Calculated properties

Calculations on gaseous AlH(NiPr2) (name: (diisopropylamido)hydridoaluminium) with G0W0@ωB97X-D3(BJ)//ωB97X-D3(BJ) (remark: not checked against measurements) yield a binding energy of occupied level 19 counted down from the HOMO, degenerate levels counted once of 19.8 eV, a binding energy of occupied level 20 counted down from the HOMO, degenerate levels counted once of 22.3 eV, a binding energy of occupied level 21 counted down from the HOMO, degenerate levels counted once of 23.1 eV, a binding energy of occupied level 22 counted down from the HOMO, degenerate levels counted once of 24.9 eV and a binding energy of occupied level 23 counted down from the HOMO, degenerate levels counted once of 27.4 eV.
With PBEsol on HSE06 geometries, we obtain for a defect pair of an aluminum-on-hafnium substitution and a tungsten-on-hafnium substitution in monoclinic HfO2 (P2_1/c) (charge -1, spin 1, about C1 symmetry, nucleus: W with 7 O at 2.04 to 2.20 Å, part of the defect and with the most spin) (remark: transition-metal guests' couplings missed their lab check; much of the isotropic part may be the PAW potential's error; the PAW potential made test molecules' isotropic parts too large; the orbital term is left out, and may be large; the isotropic part lacks core polarization) a ¹⁸³W Fermi contact coupling a_iso of -112 MHz.
With rev-vdW-DF2, we obtain for NiN adsorbed on Al-terminated Ni2Al3(10-11) a d(Ni_ads–Al_surf), shortest of 2.30 Å, a d(N_ads–Al_surf), shortest of 1.88 Å and a d(Ni–N) in the adsorbate of 1.81 Å.
With DFT-r2SCAN, we obtain for Si migration by the interstitial mechanism in Nb4N3 (I4/mmm) a Q_Bader(Si), lowest-energy state of -0.80 e, a m_Si, lowest-energy state of 0 μ_B, a ΔV_rel (ground state) of 13.3 Å3 and a d_min(Si-Nb) in the lowest-energy configuration of 2.34 Å.